Calculated properties

1. NiPdRh4 (Amm2, orthorhombic), same cell size and shape as Co4PdNi: DFT (r2SCAN) near-Fermi-level density of states (DOS, window half-width ≈ 0.2 eV) 1.466 states/eV per atom
2. AuAl (P213): DFT (LDA) near-Fermi-level density of states (DOS, window half-width ≈ 0.2 eV) 0.193 states/eV per atom
3. CdNiMg2 (Fm-3m, cubic): hybrid DFT (HSE06) near-Fermi-level density of states (DOS, window half-width ≈ 0.2 eV) 0.305 states/eV per atom, mean Fermi velocity ⟨v_F⟩ 11.15 10⁵ m/s, VRH shear modulus G 25.69 GPa, modulus of elasticity (Hill average) 68.50 GPa, c11 80.49 GPa, c12 62.56 GPa
4. Al3Ag3Co2 (P4/mmm, tetragonal): DFT (LDA) near-Fermi-level density of states (DOS, window half-width ≈ 0.2 eV) 0.514 states/eV per atom, spin polarisation in the vicinity of the Fermi level 5.99 %, largest atomic spin magnetic moment 0.315 μ_B
5. monoclinic niobium ditelluride, +4.5% biaxial strain parallel to (010), zero out-of-plane strain: DFT (PBEsol) near-Fermi-level density of states (DOS, window half-width ≈ 0.2 eV) 0.425 states/eV per atom, ΔE vs. the undeformed cell 26.44 meV atom⁻¹, average in-plane stress (tensile positive) 3.537 GPa
6. Y4BiSb3 (Cmmm): DFT (r2SCAN) near-Fermi-level density of states (DOS, window half-width ≈ 0.2 eV) 0.112 states/eV per atom
7. SnVS2Se2 (P-3m1, trigonal), same cell size and shape as NbSnS2Se2: rev-vdW-DF2 near-Fermi-level density of states (DOS, window half-width ≈ 0.2 eV) 0.300 states/eV per atom, spin polarisation in the vicinity of the Fermi level 78.50 %, largest atomic spin magnetic moment 1.173 μ_B
8. Al3S4 (P-43m, cubic): r2SCAN+D4 near-Fermi-level density of states (DOS, window half-width ≈ 0.2 eV) 0.293 states/eV per atom, relative energy vs. the C2/m polymorph 24.91 meV atom⁻¹
9. Ti3TaP4 (C2, monoclinic), pressure: 8 GPa: DFT (PBEsol) near-Fermi-level density of states (DOS, window half-width ≈ 0.2 eV) 0.887 states/eV per atom
10. Pd2SrAsP3 (Imm2, orthorhombic), -0.8% (010) biaxial strain: r2SCAN+SOC near-Fermi-level density of states (DOS, window half-width ≈ 0.2 eV) 0.152 states/eV per atom, ΔE vs. the undeformed cell 1.560 meV atom⁻¹, average in-plane stress (tensile positive) -1.583 GPa
11. In4N2PSb (Cm, monoclinic): MS0 near-Fermi-level density of states (DOS, window half-width ≈ 0.2 eV) 0.166 states/eV per atom
12. Co4Al2Si3Ge (Cm), at 5 GPa: DFT (PBEsol) near-Fermi-level density of states (DOS, window half-width ≈ 0.2 eV) 0.292 states/eV per atom
13. Zr4C2NO (R-3m, rhombohedral): DFT (r2SCAN) near-Fermi-level density of states (DOS, window half-width ≈ 0.2 eV) 0.319 states/eV per atom
14. InGa2 (I4/mmm), +3% biaxial strain in the (001) plane: HSE12s near-Fermi-level density of states (DOS, window half-width ≈ 0.2 eV) 0.394 states/eV per atom, mean Fermi velocity ⟨v_F⟩ 14.19 10⁵ m/s
15. CoPt2Cu3 (Pmmm): WC near-Fermi-level density of states (DOS, window half-width ≈ 0.2 eV) 0.707 states/eV per atom, spin polarisation in the vicinity of the Fermi level -48.48 %, largest atomic spin magnetic moment 1.878 μ_B
16. Ni6Fe (R-3m, rhombohedral): DFT (r2SCAN) near-Fermi-level density of states (DOS, window half-width ≈ 0.2 eV) 1.103 states/eV per atom, spin polarisation in the vicinity of the Fermi level -74.59 %, largest atomic spin magnetic moment 2.839 μ_B
17. Al5PdLa (P4/mmm, tetragonal): LDA+U near-Fermi-level density of states (DOS, window half-width ≈ 0.2 eV) 0.406 states/eV per atom
18. AlAg2MgBa (I-4m2, tetragonal), ε = +1% along [110], all other strain components zero: DFT (r2SCAN) near-Fermi-level density of states (DOS, window half-width ≈ 0.2 eV) 0.536 states/eV per atom, ΔE vs. the undeformed cell 0.399 meV atom⁻¹, uniaxial stress σ (positive in tension) 0.576 GPa
19. PbHg2SeTe2 (I4/mmm): HLE17 near-Fermi-level density of states (DOS, window half-width ≈ 0.2 eV) 0.432 states/eV per atom
20. PdRh2 (P-3m1, trigonal): DFT (LDA) near-Fermi-level density of states (DOS, window half-width ≈ 0.2 eV) 1.633 states/eV per atom, mean Fermi velocity ⟨v_F⟩ 3.581 10⁵ m/s
21. HgAsP (C2, monoclinic), -2.4% strain applied along the [010] axis: hybrid DFT (HSE06) near-Fermi-level density of states (DOS, window half-width ≈ 0.2 eV) 0.223 states/eV per atom
22. alpha-ThSi2-type lanthanum disilicide: HSEsol near-Fermi-level density of states (DOS, window half-width ≈ 0.2 eV) 0.380 states/eV per atom
23. Ga2Al2Co (C2/m, monoclinic): DFT (LDA) near-Fermi-level density of states (DOS, window half-width ≈ 0.2 eV) 0.351 states/eV per atom
24. LaIrPdSb2 (P4/nmm), on the lattice of LaCoPdSb2: vdW-DF2 near-Fermi-level density of states (DOS, window half-width ≈ 0.2 eV) 0.406 states/eV per atom
25. CsCl-type neptunium arsenide: rVV10 near-Fermi-level density of states (DOS, window half-width ≈ 0.2 eV) 2.270 states/eV per atom, mean Fermi velocity ⟨v_F⟩ 1.351 10⁵ m/s, spin polarisation in the vicinity of the Fermi level 95.62 %, VRH shear modulus G 13.85 GPa, modulus of elasticity (Hill average) 39.44 GPa, largest atomic spin magnetic moment 3.661 μ_B [measured: NpAs (NaCl type, Fm-3m): ordered moment = 2.5 μB (single crystal, for Np, field-induced ferromagnetic state at 50 kOe, neutron diffraction)]
26. Ta2Se3 (P2_1/m, monoclinic), +1% strain applied along the [100] axis: DFT (r2SCAN) near-Fermi-level density of states (DOS, window half-width ≈ 0.2 eV) 0.394 states/eV per atom
27. Al5AgNi2Co2 (P2/m, monoclinic): DFT (PBEsol) near-Fermi-level density of states (DOS, window half-width ≈ 0.2 eV) 0.516 states/eV per atom
28. Rh3Hf2Y2 (R-3m, rhombohedral): WC near-Fermi-level density of states (DOS, window half-width ≈ 0.2 eV) 0.630 states/eV per atom
29. MgZr3Ir2NiIn2 (Amm2): hybrid DFT (HSE06) near-Fermi-level density of states (DOS, window half-width ≈ 0.2 eV) 0.434 states/eV per atom
30. Ni2IrGe4 (R-3m, rhombohedral): optB88-vdW near-Fermi-level density of states (DOS, window half-width ≈ 0.2 eV) 0.349 states/eV per atom
31. Sb (antimony) (Im-3m, cubic), pressure: 2 GPa: r2SCAN+SOC near-Fermi-level density of states (DOS, window half-width ≈ 0.2 eV) 0.576 states/eV per atom, mean Fermi velocity ⟨v_F⟩ 14.88 10⁵ m/s
32. TaVGe (Imma), -2.4% uniaxial strain along [100]: hybrid DFT (HSE06) near-Fermi-level density of states (DOS, window half-width ≈ 0.2 eV) 0.416 states/eV per atom, ΔE vs. the undeformed cell 8.758 meV atom⁻¹, uniaxial stress σ (positive in tension) -7.561 GPa